## ZrNi₂Zn [Fm-3m, No. 225]
r²SCAN results
remark: metallic, and in good metals electrons carry most of the heat
Pugh's ratio B/G: 3.64
longitudinal wave speed c_L: 5.16 km s⁻¹
speed of sound (transverse waves): 2.32 km s⁻¹
average elastic wave velocity v_m: 2.61 km s⁻¹
Debye temperature T_D: 324 K
κ_L,min: 0.95 W/(m·K)

## ScMgIr₂ [P4/mmm, No. 123]
r²SCAN results
remark: metallic, and in good metals electrons carry most of the heat
Pugh's ratio B/G: 1.97
longitudinal wave speed c_L: 4.84 km s⁻¹
speed of sound (transverse waves): 2.66 km s⁻¹
average elastic wave velocity v_m: 2.97 km s⁻¹
Debye temperature T_D: 354 K
κ_L,min: 0.91 W/(m·K)

## silver hexacyanocobaltate(III) (Ag₃Co(CN)₆) [P-31m, No. 162]
r²SCAN results
Pugh's ratio B/G: 2.51
longitudinal wave speed c_L: 3.50 km s⁻¹
speed of sound (transverse waves): 1.79 km s⁻¹
average elastic wave velocity v_m: 2.00 km s⁻¹
Debye temperature T_D: 228 K
κ_L,min: 0.58 W/(m·K)

## Mg₂FeCo₃ [R-3m, No. 166]
r²SCAN results
remark: metallic, and in good metals electrons carry most of the heat
Pugh's ratio B/G: 1.80
longitudinal wave speed c_L: 6.03 km s⁻¹
speed of sound (transverse waves): 3.41 km s⁻¹
average elastic wave velocity v_m: 3.79 km s⁻¹
Debye temperature T_D: 473 K
κ_L,min: 1.3 W/(m·K)

## CuNiF₆ [R-3, No. 148]
r2SCAN+U results
Pugh's ratio B/G: 0.99
longitudinal wave speed c_L: 4.94 km s⁻¹
speed of sound (transverse waves): 3.24 km s⁻¹
average elastic wave velocity v_m: 3.55 km s⁻¹
Debye temperature T_D: 472 K
κ_L,min: 1.3 W/(m·K)

## HfZr₆Zn₂ [P-1, No. 2]
r²SCAN results
remark: metallic, and in good metals electrons carry most of the heat
Pugh's ratio B/G: 3.25
longitudinal wave speed c_L: 4.22 km s⁻¹
speed of sound (transverse waves): 1.97 km s⁻¹
average elastic wave velocity v_m: 2.22 km s⁻¹
Debye temperature T_D: 240 K
κ_L,min: 0.60 W/(m·K)

## C₁₀H₁₂N₄O₅S [P1, No. 1]
r2SCAN+rVV10 results
Pugh's ratio B/G: 2.46
longitudinal wave speed c_L: 4.23 km s⁻¹
speed of sound (transverse waves): 2.17 km s⁻¹
average elastic wave velocity v_m: 2.43 km s⁻¹
Debye temperature T_D: 346 K
κ_L,min: 1.1 W/(m·K)

## Rh₃Sn₂Ge [Cmcm, No. 63]
r²SCAN results
remark: metallic, and in good metals electrons carry most of the heat
Pugh's ratio B/G: 3.11
longitudinal wave speed c_L: 4.83 km s⁻¹
speed of sound (transverse waves): 2.29 km s⁻¹
average elastic wave velocity v_m: 2.58 km s⁻¹
Debye temperature T_D: 295 K
κ_L,min: 0.77 W/(m·K)

## PdPt₆Cu [P4/mmm, No. 123]
r²SCAN results
remark: metallic, and in good metals electrons carry most of the heat
Pugh's ratio B/G: 3.18
longitudinal wave speed c_L: 4.33 km s⁻¹
speed of sound (transverse waves): 2.04 km s⁻¹
average elastic wave velocity v_m: 2.29 km s⁻¹
Debye temperature T_D: 278 K
κ_L,min: 0.78 W/(m·K)

## RbY(TeO₃)₂ [Pnma, No. 62]
r²SCAN results
Pugh's ratio B/G: 1.29
longitudinal wave speed c_L: 3.40 km s⁻¹
speed of sound (transverse waves): 2.10 km s⁻¹
average elastic wave velocity v_m: 2.31 km s⁻¹
Debye temperature T_D: 262 K
κ_L,min: 0.61 W/(m·K)

## Sr3Al2ZrO8 [P-3m1]
r²SCAN results
Pugh's ratio B/G: 1.92
longitudinal wave speed c_L: 6.48 km s⁻¹
speed of sound (transverse waves): 3.59 km s⁻¹
average elastic wave velocity v_m: 4.00 km s⁻¹
Debye temperature T_D: 495 K
κ_L,min: 1.3 W/(m·K)

## Sc2HfNi4Si4 [Immm]
r²SCAN results
remark: metallic, and in good metals electrons carry most of the heat
Pugh's ratio B/G: 1.50
longitudinal wave speed c_L: 6.79 km s⁻¹
speed of sound (transverse waves): 4.03 km s⁻¹
average elastic wave velocity v_m: 4.47 km s⁻¹
Debye temperature T_D: 553 K
κ_L,min: 1.4 W/(m·K)

## MnInAlF₆ [P312, No. 149]
r2SCAN+U results
Pugh's ratio B/G: 3.42
longitudinal wave speed c_L: 3.97 km s⁻¹
speed of sound (transverse waves): 1.82 km s⁻¹
average elastic wave velocity v_m: 2.05 km s⁻¹
Debye temperature T_D: 242 K
κ_L,min: 0.67 W/(m·K)

## KZn(BH₄)₃ [R3, No. 146]
r²SCAN results
Pugh's ratio B/G: 3.86
longitudinal wave speed c_L: 2.86 km s⁻¹
speed of sound (transverse waves): 1.26 km s⁻¹
average elastic wave velocity v_m: 1.42 km s⁻¹
Debye temperature T_D: 187 K
κ_L,min: 0.59 W/(m·K)

## TiNb₁₀ [C2/m, No. 12]
r²SCAN results
remark: metallic, and in good metals electrons carry most of the heat
Pugh's ratio B/G: 6.76
longitudinal wave speed c_L: 4.94 km s⁻¹
speed of sound (transverse waves): 1.74 km s⁻¹
average elastic wave velocity v_m: 1.97 km s⁻¹
Debye temperature T_D: 225 K
κ_L,min: 0.68 W/(m·K)

## Ba₃InS₄Cl [I4/mcm, No. 140]
r2SCAN+rVV10 results
Pugh's ratio B/G: 1.71
longitudinal wave speed c_L: 4.13 km s⁻¹
speed of sound (transverse waves): 2.37 km s⁻¹
average elastic wave velocity v_m: 2.63 km s⁻¹
Debye temperature T_D: 258 K
κ_L,min: 0.54 W/(m·K)

## BaCuCoF₆ [C2, No. 5]
r2SCAN+U results
Pugh's ratio B/G: 3.67
longitudinal wave speed c_L: 4.35 km s⁻¹
speed of sound (transverse waves): 1.95 km s⁻¹
average elastic wave velocity v_m: 2.19 km s⁻¹
Debye temperature T_D: 262 K
κ_L,min: 0.74 W/(m·K)

## Ba4Cr2TaS9 [P321]
r²SCAN results
Pugh's ratio B/G: 1.76
longitudinal wave speed c_L: 4.42 km s⁻¹
speed of sound (transverse waves): 2.51 km s⁻¹
average elastic wave velocity v_m: 2.79 km s⁻¹
Debye temperature T_D: 288 K
κ_L,min: 0.63 W/(m·K)

## La₂PdZn₂ [C2/m, No. 12]
r²SCAN results
remark: metallic, and in good metals electrons carry most of the heat
Pugh's ratio B/G: 3.97
longitudinal wave speed c_L: 3.38 km s⁻¹
speed of sound (transverse waves): 1.47 km s⁻¹
average elastic wave velocity v_m: 1.66 km s⁻¹
Debye temperature T_D: 171 K
κ_L,min: 0.42 W/(m·K)

## Sc6Pd5Ge [Immm]
r²SCAN results
remark: metallic, and in good metals electrons carry most of the heat
Pugh's ratio B/G: 3.29
longitudinal wave speed c_L: 4.92 km s⁻¹
speed of sound (transverse waves): 2.29 km s⁻¹
average elastic wave velocity v_m: 2.58 km s⁻¹
Debye temperature T_D: 293 K
κ_L,min: 0.77 W/(m·K)

## Zr2InB2 [Cmmm]
r²SCAN results
remark: metallic, and in good metals electrons carry most of the heat
Pugh's ratio B/G: 1.43
longitudinal wave speed c_L: 5.72 km s⁻¹
speed of sound (transverse waves): 3.44 km s⁻¹
average elastic wave velocity v_m: 3.81 km s⁻¹
Debye temperature T_D: 456 K
κ_L,min: 1.1 W/(m·K)

## C₆H₆N₄O₈ [P-1, No. 2]
r2SCAN+rVV10 results
Pugh's ratio B/G: 1.72
longitudinal wave speed c_L: 3.94 km s⁻¹
speed of sound (transverse waves): 2.26 km s⁻¹
average elastic wave velocity v_m: 2.51 km s⁻¹
Debye temperature T_D: 365 K
κ_L,min: 1.1 W/(m·K)

## Rb₂KRhF₆ [Fm-3m, No. 225]
r²SCAN results
Pugh's ratio B/G: 2.55
longitudinal wave speed c_L: 4.02 km s⁻¹
speed of sound (transverse waves): 2.04 km s⁻¹
average elastic wave velocity v_m: 2.29 km s⁻¹
Debye temperature T_D: 262 K
κ_L,min: 0.67 W/(m·K)

## Y₃Fe₇Co₂ [R-3m, No. 166]
r²SCAN results
remark: metallic, and in good metals electrons carry most of the heat
Pugh's ratio B/G: 1.83
longitudinal wave speed c_L: 5.30 km s⁻¹
speed of sound (transverse waves): 2.98 km s⁻¹
average elastic wave velocity v_m: 3.31 km s⁻¹
Debye temperature T_D: 395 K
κ_L,min: 1.0 W/(m·K)

## trimanganese carbide (Mn₃C) [Pnma, No. 62]
r²SCAN results
remark: metallic, and in good metals electrons carry most of the heat
Pugh's ratio B/G: 1.34
longitudinal wave speed c_L: 5.80 km s⁻¹
speed of sound (transverse waves): 3.55 km s⁻¹
average elastic wave velocity v_m: 3.91 km s⁻¹
Debye temperature T_D: 528 K
κ_L,min: 1.5 W/(m·K)

## Hf2ON2 [P21/m]
r²SCAN results
Pugh's ratio B/G: 1.93
longitudinal wave speed c_L: 5.37 km s⁻¹
speed of sound (transverse waves): 2.97 km s⁻¹
average elastic wave velocity v_m: 3.31 km s⁻¹
Debye temperature T_D: 426 K
κ_L,min: 1.2 W/(m·K)

## C₁₂H₂₆Cl₂N₂O₄Pd [P-1, No. 2]
r2SCAN+rVV10 results
Pugh's ratio B/G: 1.87
longitudinal wave speed c_L: 3.84 km s⁻¹
speed of sound (transverse waves): 2.15 km s⁻¹
average elastic wave velocity v_m: 2.39 km s⁻¹
Debye temperature T_D: 353 K
κ_L,min: 1.1 W/(m·K)

## BaRhSn₃ [I4mm, No. 107]
r²SCAN results
remark: metallic, and in good metals electrons carry most of the heat
Pugh's ratio B/G: 2.17
longitudinal wave speed c_L: 3.85 km s⁻¹
speed of sound (transverse waves): 2.06 km s⁻¹
average elastic wave velocity v_m: 2.30 km s⁻¹
Debye temperature T_D: 229 K
κ_L,min: 0.50 W/(m·K)

## SrLaSi2 [Amm2]
r²SCAN results
remark: metallic, and in good metals electrons carry most of the heat
Pugh's ratio B/G: 1.46
longitudinal wave speed c_L: 4.94 km s⁻¹
speed of sound (transverse waves): 2.95 km s⁻¹
average elastic wave velocity v_m: 3.27 km s⁻¹
Debye temperature T_D: 326 K
κ_L,min: 0.68 W/(m·K)

## CsCd(SCN)₃ [P2₁/c, No. 14]
r²SCAN results
Pugh's ratio B/G: 1.83
longitudinal wave speed c_L: 2.71 km s⁻¹
speed of sound (transverse waves): 1.53 km s⁻¹
average elastic wave velocity v_m: 1.70 km s⁻¹
Debye temperature T_D: 179 K
κ_L,min: 0.40 W/(m·K)

## Y₆ZnSi₂S₁₄ [P3, No. 143]
r²SCAN results
Pugh's ratio B/G: 2.12
longitudinal wave speed c_L: 5.49 km s⁻¹
speed of sound (transverse waves): 2.95 km s⁻¹
average elastic wave velocity v_m: 3.30 km s⁻¹
Debye temperature T_D: 357 K
κ_L,min: 0.84 W/(m·K)

## CoRhGa2 [P4/mmm]
r²SCAN results
remark: metallic, and in good metals electrons carry most of the heat
Pugh's ratio B/G: 2.33
longitudinal wave speed c_L: 5.52 km s⁻¹
speed of sound (transverse waves): 2.88 km s⁻¹
average elastic wave velocity v_m: 3.23 km s⁻¹
Debye temperature T_D: 412 K
κ_L,min: 1.2 W/(m·K)